First-principles data

r2SCAN meta-GGA run on ordered AgGa0.25Al0.75 in C2/m, monoclinic finished: Ag 4d orbital occupancy per atom = 9.8, occupied Ag 4d band centre relative to EF = -5.65 eV, Ga 4s orbital occupancy per atom = 1.3, occupied Ga 4s band centre relative to EF = -6.19 eV, Ga 4p orbital occupancy per atom = 2.4, occupied Ga 4p band centre relative to EF = -3.89 eV
HSE06 hybrid DFT run on AlZrSbO6 in P42nm, tetragonal finished: computed E_gap = 4.41 eV
r2SCAN meta-GGA run on Li3LaCe2S6 in C2/m, monoclinic finished: width of the fully spin-polarized energy window below the VBM = 1.92 eV, fully spin-polarised energy range at the bottom of the conduction band = 0.13 eV
r2SCAN meta-GGA run on Ca5Ga6O14 in Cmc21, orthorhombic finished: bulk modulus = 106 GPa
r2SCAN meta-GGA run on Hg2P3Cl in C2/c, monoclinic finished: average volume per atom = 22.3 Å³ per atom
r²SCAN+rVV10 run on C28H20Fe2N4O20Sr in P-1 finished: elastic stiffness constant C24 = 8.5 GPa, elastic stiffness constant C25 = 1.8 GPa, elastic stiffness constant C26 = 1.4 GPa, elastic stiffness constant C34 = -3.9 GPa, elastic stiffness constant C35 = -4.7 GPa, elastic stiffness constant C36 = -1.6 GPa
r2SCAN meta-GGA run on Pd3Au2Bi2 in C2/m, monoclinic finished: free-carrier plasma frequency = 5.13 eV, square root of the mean-square Fermi velocity = 7.80 ×10⁵ m/s, ρλ = 15.3 ×10⁻¹⁶ Ω m², smallest intraband plasma frequency = 3.99 eV, maximum plasma frequency = 5.67 eV, product of resistivity and electron mean free path along the most favourable axis = 12.9 ×10⁻¹⁶ Ω m²
r2SCAN meta-GGA run on CsK2PuO5 in Immm, orthorhombic finished: formation energy per atom = -2.28 eV/atom